{"compound": "fcc Pt(001) surface", "system": "15.6 Å film", "method": "DFT (PBEsol)", "workfunction [eV]": 5.79, "observed": "Pt (Fm-3m): work function = 5.6 eV (approximate value)"}
{"compound": "Hf2Ti2CN", "space_group": "Cmmm", "system": "(010) surface, 11.4 Å film", "method": "DFT (PBE)", "workfunction [eV]": 3.49}